trigonal O2 Sb1 Ti3 in #164, under 6 GPa pressure; PBEsol+DMFT; calculated bandgap 0.00 eV
tetragonal Pt1 Rh2 Zr3 in #123; GGA-PBEsol; calculated bandgap 0.00 eV
orthorhombic ordered Mg0.4Zn0.6Se0.2S0.2Te0.6 in #20; r2SCAN meta-GGA; calculated bandgap 2.15 eV
orthorhombic Al1 Co2 Cu2 Rh1 in #44; GGA-PBEsol; calculated bandgap 0.00 eV